Calculated properties

crystal & space group & case & theory & remark & result \\
\hline
amorphous Si3N4 with 4.3 NH2 and 4.3 NH per nm² & - & Mo(CO)6 adsorbed on a full inhibitor layer of methanesulfonic acid (bound by MeSO3H + NH2* → CH3SO3* + NH3; 3.4 per nm²), 1.16 nm² cell & rev-vdW-DF2//r2SCAN+rVV10 & not checked against measurements; one patch of a glass that a learned potential made; the slab has a lower form & E$_{ads}$ of the molecule (negative = bound) -0.52 eV \\
orthorhombic Si$_2$CN$_4$ & Aea2 & point defect H$_{i}$, atoms exchanged with reservoirs of the pure elements & r2SCAN with HSE06 band edges & a lower state may be missing; not checked against measurements & formation energy (E$_F$ = E$_g$/2) 1.01 eV; favoured charge state with the Fermi energy at the middle of the band gap -1 e \\
gaseous Cu(NEtMe) & - & name: (ethylmethylamido)copper & ωB97M-V//ωB97X-D3(BJ) & not checked against measurements & vertical ionization energy 6.88 eV; IP_ad 6.60 eV; electron affinity (vertical) 0.67 eV; adiabatic electron affinity (AEA) 0.78 eV; vertical detachment energy (VDE) of the anion 0.86 eV \\
4H-SiC & P63mc & Ti on Si's site next to a vacancy of C, on the hexagonal site of C and the quasi-cubic site of Si, net spin 1 μB at charge +1 and 0 μB at charge 0 & r2SCAN meta-GGA & the spin is unsure; this method missed its lab check & donor level (+1/0) above E$_v$ 1.01 eV; donor level (+1/0) below E$_c$ 1.60 eV \\